First-principles data

Al7As4Sb3 (R3m) was studied in PET-OMat-S+D3(BJ) (machine-learned potential), where its lowest optical phonon at the zone centre (negative if imaginary) equals 32.02 cm⁻¹, its mean lattice thermal conductivity at 300 K equals 21.43 W/(m K), its lattice thermal conductivity across the c axis at 300 K equals 24.99 W/(m K), its lattice thermal conductivity along the c axis at 300 K equals 14.32 W/(m K) and its mean lattice thermal conductivity at 300 K with a single isotope of each element equals 21.63 W/(m K).
F4Ta (I4/mmm) (-2% biaxial strain in the (001) plane) was studied in r2SCAN+D3(BJ), where its lowest optical phonon at the zone centre (negative if imaginary) equals 107.8 cm⁻¹.
F6Na2Te (P-31m) was studied in r²SCAN, where its lowest optical phonon at the zone centre (negative if imaginary) equals -80.45 cm⁻¹.
Within N12, ScPb (Cmcm) is found to have a lowest optical phonon at the zone centre (negative if imaginary) of 33.75 cm⁻¹.
ZnS (P3m1) (+2% biaxial strain in the (10-10) plane) was studied in GGA-PBEsol, where its lowest optical phonon at the zone centre (negative if imaginary) equals 27.03 cm⁻¹.
Fe2Ge2La (I4/mmm) was studied in r²SCAN, where its lowest optical phonon at the zone centre (negative if imaginary) equals 107.8 cm⁻¹.
AgAl2LaPt2 (Cccm) was studied in r²SCAN, where its lowest optical phonon at the zone centre (negative if imaginary) equals 21.17 cm⁻¹.
Ga4Al2P3As3 (P-4m2) was studied in r2SCAN+D4, where its lowest optical phonon at the zone centre (negative if imaginary) equals 61.42 cm⁻¹, its mean electronic relative permittivity equals 9.319 and its long-wavelength refractive index (mean over directions) equals 3.053.
Within GGA-PBEsol, ordered SnSe0.6Te0.4 (Immm) is found to have a lowest optical phonon at the zone centre (negative if imaginary) of -42.19 cm⁻¹.
AuIn4Sb5 (Imm2) was studied in r²SCAN, where its lowest optical phonon at the zone centre (negative if imaginary) equals 21.60 cm⁻¹.
Within HSE, CdY2Ag (P4/mmm) (+1.2% biaxial strain in the (001) plane) is found to have a lowest optical phonon at the zone centre (negative if imaginary) of 70.44 cm⁻¹.
C49 Si2Zr was studied in DFT-LDA, where its lowest optical phonon at the zone centre (negative if imaginary) equals 159.1 cm⁻¹.
4H-CSi was studied in DFT-LDA, where its lowest optical phonon at the zone centre (negative if imaginary) equals 191.1 cm⁻¹.
Within r²SCAN, In6O12W (R-3) (+1.5% biaxial strain in the (0001) plane) is found to have a lowest optical phonon at the zone centre (negative if imaginary) of 84.79 cm⁻¹, a mean electronic relative permittivity of 4.855, a long-wavelength refractive index (mean over directions) of 2.204 and a birefringence (extraordinary less ordinary index) of -0.059.
Ga2MnV (F-43m) was studied in HISS (remark: doubtful: a missing or small moment may come from starting with too little spin, or none), where its lowest optical phonon at the zone centre (negative if imaginary) equals -152.9 cm⁻¹.
Within rVV10, HfTe6Ti2 (P-31m) (-3% biaxial strain in the (0001) plane, other dimensions held) is found to have a lowest optical phonon at the zone centre (negative if imaginary) of 71.89 cm⁻¹.
Within r²SCAN, TiSi2O6 (P-31m) is found to have a lowest optical phonon at the zone centre (negative if imaginary) of 272.7 cm⁻¹, a mean electronic relative permittivity of 4.855, a long-wavelength refractive index (mean over directions) of 2.203 and a birefringence (extraordinary less ordinary index) of 0.169.
RbSnH (P21/m) was studied in r²SCAN, where its lowest optical phonon at the zone centre (negative if imaginary) equals 60.81 cm⁻¹.
Within HSE, ordered AgIn0.5Ga0.5 (P4/mmm) is found to have a lowest optical phonon at the zone centre (negative if imaginary) of 29.32 cm⁻¹.
Within r²SCAN, Cu2InGaSe2S2 (Fmm2) is found to have a lowest optical phonon at the zone centre (negative if imaginary) of 62.21 cm⁻¹.
Within GGA-PBEsol, AlAs4B3Ga2N2 (Cm) is found to have a lowest optical phonon at the zone centre (negative if imaginary) of 58.46 cm⁻¹.
Within PET-OMat-S (machine-learned potential), KLi2P (R-3m) is found to have a lowest optical phonon at the zone centre (negative if imaginary) of 59.17 cm⁻¹.
Within GGA-PBEsol, Rh2RuTi (P4/mmm) is found to have a lowest optical phonon at the zone centre (negative if imaginary) of 156.6 cm⁻¹, a resistivity from phonons at 300 K (in the basal plane) of 16.66 μΩ cm, a resistivity from phonons at 300 K (along c) of 14.21 μΩ cm, an electron-phonon coupling constant λ of 0.656 and an electrons' mean free path at 300 K of 4.567 nm.
Within HSE, Sn2SiC (P3m1) (+2% uniaxial strain along [0001], other dimensions held) is found to have a lowest optical phonon at the zone centre (negative if imaginary) of 65.79 cm⁻¹.
AuCuIn4 (I422) was studied in PET-MAD-S 1.6 (machine-learned potential), where its lowest optical phonon at the zone centre (negative if imaginary) equals 40.23 cm⁻¹.
Within CAM-B3LYP+SOC, Al3Bi2GaSb2 (Fmm2) (-1% uniaxial strain along [010]) is found to have a lowest optical phonon at the zone centre (negative if imaginary) of 65.62 cm⁻¹.
Within PET-OMat-S (machine-learned potential), Sc2InYN4 (P2/m) is found to have a lowest optical phonon at the zone centre (negative if imaginary) of 111.0 cm⁻¹.
Ba2O6YZr (C2/m) (+1.2% biaxial strain in the (001) plane) was studied in MACE-MPA-0 (machine-learned potential), where its lowest optical phonon at the zone centre (negative if imaginary) equals 21.91 cm⁻¹.
S3Zr (P21/m) (+3% uniaxial strain along [010], other dimensions held) was studied in rVV10, where its lowest optical phonon at the zone centre (negative if imaginary) equals 73.02 cm⁻¹.
Within vdW-DF2, VNO2F6 (Cmmm) is found to have a lowest optical phonon at the zone centre (negative if imaginary) of 26.57 cm⁻¹.
ordered Hf0.5Ti0.5Au (P4mm) was studied in HSE, where its lowest optical phonon at the zone centre (negative if imaginary) equals 101.1 cm⁻¹.
PdW8 (I4/mmm) was studied in PET-MAD-S 1.6 (machine-learned potential), where its lowest optical phonon at the zone centre (negative if imaginary) equals 93.58 cm⁻¹.